Computed values

When bis(cyclopentadienyl)ruthenium adsorbed on a full inhibitor layer of aniline (bound by aniline → C6H6N* + ½ H2; 4.5 per nm²) on TiN (100), bare (1.78 nm² periodic slab, gas held at 10 Pa) is calculated with transition-state theory on r²SCAN+rVV10 (remark: not checked against measurements; its electronic state is in doubt; with estimated vibrations), the log10 of the equilibrium fractional coverage by the intact molecule, ignoring reactions (250 °C) is -7.8.
When bis(ethylcyclopentadienyl)ruthenium adsorbed on a full inhibitor layer of (dimethylamino)trimethylsilane (bound by SiMe3(NMe2) + H* → SiC3H9* + C2H7N; 3.9 per nm²) on amorphous Ta<sub>2</sub>O<sub>5</sub> with 4.7 OH/nm² (lateral cell area: 1.27 nm²) is calculated with transition-state theory on optB88-vdW//r²SCAN+rVV10 (remark: not checked against measurements; crowded by its periodic images; one patch of a glass that a learned potential made; the slab has a lower form; with estimated vibrations), the Arrhenius activation energy of molecular desorption (250 °C) is 0.99 eV, the log10 of the rate constant of molecular desorption in s⁻¹ (150 °C) is 6.5, the log10 of the rate constant of molecular desorption in s⁻¹ (250 °C) is 8.7 and the log10 of the rate constant of molecular desorption in s⁻¹ (350 °C) is 10.3.
When an In atom (bonded to 5 O; to 6 O without the defect; 2.64 Å from the defect) at an O vacancy (charge +2; the missing O was bonded to 2 In, 1 Ga and 1 Zn; nearest metals Ga at 2.2 Å, In at 2.3 Å, In at 2.6 Å, Zn at 3.7 Å and Zn at 3.7 Å) in amorphous InGaZnO<sub>4</sub> with a low mass density of 5.53 g cm⁻³ is calculated with r2SCAN meta-GGA (remark: such values missed their lab check, which had only other elements; a learned potential made the glass; includes a lasting rearrangement of the glass), the quadrupole coupling C_Q of ¹¹⁵In is -156 MHz and the field-gradient asymmetry η is 0.84.
We ran HSE06 on r²SCAN geometries on a Ga atom (bonded to 4 O; 3.11 Å from the defect) at interstitial H (charge +1; as a hydroxyl; nearest metals In at 2.7 Å, In at 2.8 Å, In at 2.9 Å, In at 2.9 Å and In at 3.0 Å) in amorphous In-Ga-Zn-O (In:Ga:Zn = 2:3:1) (remark: such values missed their lab check; a learned potential made the glass; the sign means little, as η is near 1) and found that its quadrupole coupling C_Q of ⁷¹Ga is -11.1 MHz.
When an isolated pair of neutral Ar atoms (lowest electronic state found, the interaction energy over the bare nuclei's repulsion) is calculated with scalar-relativistic r²SCAN (remark: this method missed its lab check on noble gases' repulsion below 80 eV), the screening function (2.8 Å apart) is 0.000144, the screening function (3 Å apart) is 6.35e-05 and the screening function (3.25 Å apart) is 1.76e-05.
We ran transition-state theory on r²SCAN+rVV10 on the reaction Mo(NtBu)2(NMe2)2 → C12H29MoN4* + H* (by C-H scission; Mo(NtBu)2(NMe2)2 = bis(tert-butylimido)bis(dimethylamido)molybdenum) on clean Cu(111) (1.48 nm² periodic slab, gas held at 10 Pa) (remark: this method missed its lab check on sticking probabilities; with estimated vibrations) and found that its Arrhenius activation energy of the reaction from the adsorbed state (250 °C) is 1.06 eV, its log10 of the prefactor of the reaction from the adsorbed state in s⁻¹ (250 °C) is 13.8, its log10 of the rate constant of the reaction from the adsorbed state in s⁻¹ (250 °C) is 3.6, its log10 of the reverse rate constant in s⁻¹ (250 °C) is 6.3 and its log10 of the reaction probability per collision (250 °C) is -0.8.
We ran ωB97M-V/SMD//B3LYP-D4 on the aqueous cleavage of the Si-N bond of Si(NHSiH3)F2-NHSiH3 (a cluster model of silicon nitride) by F⁻ (3 further explicit waters, etchant at 1 mol/L, associative path) (remark: this method missed its lab check) and found that its Gibbs energy of the reactant complex relative to the separated reactants (25 °C) is 24.8 kJ/mol, its Gibbs energy of the first transition state relative to the separated reactants (Si-O forms and H transfer, 25 °C) is 50.6 kJ/mol, its Gibbs energy of the first intermediate relative to the separated reactants (adduct, 25 °C) is 20.9 kJ/mol, its Gibbs energy of the second transition state relative to the separated reactants (2 H transfers, 25 °C) is 50.1 kJ/mol, its Gibbs energy of the second intermediate relative to the separated reactants (adduct, 25 °C) is 9.8 kJ/mol and its Gibbs energy of the third transition state relative to the separated reactants (Si-F forms, 25 °C) is 46.6 kJ/mol.
We ran r²SCAN molecular dynamics on the recoil ejection of NH from the surface of β-Si3N4(0001) with 6.0 F and 6.0 NH per nm² (kick 50° from the outward normal at a random open azimuth to the group NH as a whole, which has 2 N-Si bonds to the surface and whose N lies 1.32 Å below the highest atom, 1.50 nm² cell at 0 K, one trajectory after a recoil of 11.63 eV) and found that its magnetic moment within the NH's atomic spheres (at 106.51 fs) is 1.26 μB.
When a parallel heterobilayer of SnSe<sub>2</sub> on GaSe with AbbA CaB stacking (site order bottom to top, uppercase = anion, coherently strained layers) is calculated with rev-vdW-DF2 (remark: not checked against measurements), the electrostatic potential step (vacuum above minus below) is -28.7 mV, the interlayer shear mode of rigid layers is 13.6 cm-1 and the interlayer breathing mode of rigid layers is 24.5 cm-1.
When the reaction SiClOH* → SiOH* + Cl* on Si-terminated Mo5Si3(110) is calculated with optB88-vdW//rev-vdW-DF2 (remark: not checked against measurements), the reaction energy (each species adsorbed separately) is -0.29 eV.
We ran one-shot HSE06 on r²SCAN+rVV10 orbitals and geometries on a free-standing (-101) film of 7 cation layers cut from monoclinic (P21/c) HfO2 (bare) (remark: not checked against measurements; the k-mesh can miss a band edge) and found that its ionisation energy (mean of both faces) is 7.66 eV, its electron affinity (mean of both faces) is 1.90 eV and its calculated band gap (counting any surface states) is 5.76 eV.
When the gas-phase dissociative ionization e⁻ + Mo(EtCp)(CO)2 → Mo(EtCp)(CO)⁺ + CO + 2 e⁻ is calculated with ωB97M-V//ωB97X-D3(BJ) (remark: not checked against measurements; far from the other functionals), the thermochemical threshold energy at 0 K is 8.11 eV.
We ran CCSD(T)//ωB97X-D3(BJ) on the gas-phase dissociative ionization e⁻ + SnF3Br → SnF2Br + F⁺ + 2 e⁻ (remark: not checked against measurements) and found that its thermochemical threshold energy at 0 K is 22.01 eV.
We ran RPBE//rev-vdW-DF2 on HN(CH3)2 adsorbed on Hf/N-terminated HfN(100) (remark: the same calculation in rev-vdW-DF2 missed its lab check; the program warned about an electronic state) and found that its adsorption energy (negative if bound) is -0.36 eV and its formation energy (against CH4(g), NH3(g) and H2(g)) is 1.83 eV.
We ran r²SCAN + Landauer transport on interstitial O at the Σ5 (310)[001] symmetric tilt grain boundary in L12 Al3Sc (0.95 solute atoms per nm²) (remark: this method missed its lab check on pure metals' clean boundaries; may not be converged) and found that its specific resistance added to the clean boundary's is 0.050 fΩ m², its specific resistance is 1.84 fΩ m², its mean electron reflection probability is 51.6 % and its Landauer conductance per area is 0.2802 ×10¹⁵ S/m².
When the dissociation of SiOI into SiI and O in the gas phase is calculated with B2GP-PLYP-D3(BJ)//ωB97X-D3(BJ) (remark: not checked against measurements), the bond dissociation energy at 0 K is 5.65 eV.
When Cl substituting for one Ru atom at a depth of 0.7 Å in Ru(10-10) (Cl relaxes off the site) is calculated with rev-vdW-DF2 (remark: this method missed its lab check on pure metals), the substitution energy (Cl taken from gaseous HCl minus ½ H2, Ru returned to solid Ru) is -0.19 eV and the segregation energy (from the like site 4.6 Å deep, negative if this site is favored) is -4.54 eV.
When a surface Mo atom (bonded to H and 10 Mo; level with the adsorbate-free surface's top heavy atom; one of 2 alike) beside the adsorbed product of the step N2H4 → NHNH2* + H* (N2H4 dissociates at a bond to H) on clean Mo(110) (surface concentration Γ = 0.89 nm⁻²) is calculated with RPBE ΔSCF on r²SCAN+rVV10 geometries (remark: the product may have lower forms), the core-level Mo 3d5/2 binding energy (from the Fermi level, calibrated to one measured line) is 227.66 eV and the core-level Mo 3d5/2 binding-energy shift (relative to the substrate's own line) is -0.24 eV.
When the N dopant at the O site of amorphous In-Ga-O with cation ratio In:Ga = 1:5 (O site, d(Ga–O) = 1.87, 1.89 Å and d(In–O) = 2.13 Å in the defect-free cell) is calculated with HISS (remark: a learned potential made the glass; not checked against measurements, and a related check on crystals missed; one site in one model), the reaction energy of filling the O vacancy (negative if favourable) (from ½N2, charge 0 when empty and -1 when filled, Fermi level at the conduction band minimum) is -1.45 eV.
When gaseous AuMe3 (name: trimethylgold) is calculated with binary-encounter-Bethe (BEB) theory on Hartree-Fock orbitals with an ωB97M-V threshold (remark: not checked against measurements; Hartree-Fock's electronic state may differ from DFT's), the electron-impact ionization rate coefficient (Maxwellian electrons, kT = 2 eV) is 4.1e-16 m³/s, the electron-impact ionization rate coefficient (Maxwellian electrons, kT = 3 eV) is 3e-15 m³/s, the electron-impact ionization rate coefficient (Maxwellian electrons, kT = 5 eV) is 1.9e-14 m³/s and the electron-impact ionization rate coefficient (Maxwellian electrons, kT = 10 eV) is 9.9e-14 m³/s.
We ran ωB97M-V//ωB97X-D3(BJ) on the gas-phase dissociative electron attachment e⁻ + Co(CO)2(NO)(NCMe) → Co(CO)2(NCMe) + NO⁻ (NCMe: acetonitrile) (remark: not checked against measurements; spin-contaminated) and found that its thermochemical threshold energy at 0 K is 1.57 eV.
We ran HSE06-D3(BJ)//r²SCAN+rVV10 with a ωB97M-V cluster correction on the reaction AlCl3(g) → AlCl2* + Cl* (dissociative adsorption) at the two atoms of one dimer (bare Si and bare Si) on (001)-oriented Si with an otherwise Cl-saturated 2×1 surface reconstruction (periodic cell with a 2.36 nm² cross section) (remark: not checked against measurements) and found that its adsorption energy before reaction (negative if bound) is -2.03 eV and its reaction energy (from the separated reactants to the product) is -2.03 eV.
We ran LAK on r²SCAN geometries on an O atom (bonded to 2 Ga and 2 Zn; 2.87 Å from the defect) at interstitial H (charge -1; as H on metal; nearest metals Ga at 1.6 Å, Ga at 2.9 Å, Ga at 3.1 Å, In at 3.2 Å and In at 3.2 Å) in amorphous In-Ga-Zn-O (In:Ga:Zn = 1:4:1) (remark: such values missed their lab check; a learned potential made the glass; usually not the lowest form at this charge; includes a lasting rearrangement of the glass) and found that its quadrupole coupling C_Q of ¹⁷O is 2.67 MHz.
When HO<sub>2</sub>⁻-mediated Si–H bond oxidation of the SiGe model cluster Si(GeH<sub>3</sub>)<sub>2</sub>(SiH<sub>3</sub>)–H in aqueous solution (multistep oxidation in 1 M etchant with 3 extra explicit solvent waters) is calculated with PBE0-D3(BJ)/SMD//B3LYP-D4 (remark: this method missed its lab check), the Gibbs energy barrier at 25 °C (largest rise from the reactants or any minimum reached first) is 80.4 kJ/mol and the log10 of the Eyring rate per bond in s⁻¹ (25 °C, 1 mol/L of etchant) is -1.3.
We ran LC-ωPBE-D3(BJ)/SMD//B3LYP-D4 on the Si–N bond-breaking reaction of Si(NHSiH<sub>3</sub>)<sub>2</sub>F-NHSiH<sub>3</sub> (a cluster representing silicon nitride) with F⁻ and NH<sub>4</sub>⁺ in water (3 extra explicit H2O, [preassociated etchant] = 1 M, associative mechanism) (remark: this method missed its lab check; ωB97M-V's Si-N barriers are far below those from measured etch rates) and found that its Gibbs energy barrier at 25 °C (largest rise from the reactants or any minimum reached first) is 49.6 kJ/mol and its log10 of the Eyring rate per bond in s⁻¹ (25 °C, 1 mol/L of preassociated etchant) is 4.1.
We ran r2SCAN meta-GGA on an O atom (bonded to 1 In and 3 Zn; 3.65 Å from the defect) at interstitial H (charge -1; as a hydroxyl; nearest metals In at 2.3 Å, Zn at 2.4 Å, Zn at 2.5 Å, Zn at 2.5 Å and Zn at 2.6 Å) in indium zinc oxide (amorphous, 1 In per 5 Zn) (remark: not checked against measurements; a learned potential made the glass; metals trap two of the electrons, and in HSE06 such forms are almost never as stable as charge +1; without the cell's charged background, about 0.2 eV higher per unit of positive charge; with the core hole its sign may differ) and found that its initial-state O 1s binding-energy shift (relative to its element's mean in the defect-free film) is -0.11 eV and its initial-state O 1s binding-energy shift (relative to the same atom without the defect) is -0.12 eV.
When adsorbed SiH<sub>3</sub>OC(CH<sub>3</sub>)(CHC(CH<sub>3</sub>)(O)) on Pt(111) is calculated with detailed balance with unit sticking on rev-vdW-DF2 (remark: this method missed its lab check on binding energies; a lower, chelated state may have been missed), the log10 of the desorption rate constant in s⁻¹ (200 °C) is 5.3, the log10 of the desorption rate constant in s⁻¹ (300 °C) is 7.4 and the log10 of the desorption rate constant in s⁻¹ (400 °C) is 9.0.
We ran ωB97X-D3(BJ) on gaseous TeHI (name: hydridoiodotellurium) and found that its Te-H distance is 1.651 Å, its Te-I distance is 2.647 Å and its H-Te-I angle is 94 degrees.
We ran r2SCAN meta-GGA on an extra Ru atom in amorphous La2Si2O7 (Fermi level at mid-gap) (remark: not checked against measurements; a learned potential made the glass) and found that its most stable charge state is 2 e.
We ran dielectric-dependent range-separated hybrid r²SCAN on CO on Se's site in free-standing monolayer 2H-MoSe2 (remark: such values missed their lab check) and found that its transition level above valence band (+1/0) is 0.15 eV, its transition level below conduction band (+1/0) is 2.28 eV, its transition level relative to the vacuum level (+1/0) is -5.83 eV, its transition level above valence band (0/-1) is 1.44 eV, its transition level below conduction band (0/-1) is 1.00 eV and its transition level relative to the vacuum level (0/-1) is -4.55 eV.
When the gas-phase reaction ZrF → Zr + F is calculated with PBE0-D3(BJ) (remark: a ground state's spin is unsure), the Zr-F distance to the leaving ligand in the reactant is 1.853 Å, the total Wiberg-Mayer bond order to the leaving ligand is 1.05, the relaxed force constant of the bond that breaks is 441 N/m, the Bader charge on the leaving ligand in the reactant is -0.70 e and the electronic dissociation energy to unrelaxed fragments is 619 kJ/mol.
When germanium on the tantalum site (Ge<sub>Ta</sub>) in tantalum(V) nitride (space group Cmcm, orthorhombic) (8f position, CN = 6 (N), average neighbour distance 2.09 Å) is calculated with r2SCAN meta-GGA (remark: this charge state isn't settled), the Bader charge of the Ge atom (defect charge +3) is 2.21 e, the Bader charge of the Ge atom (defect charge +2) is 2.20 e and the Bader charge of the Ge atom (defect charge -1) is 2.15 e.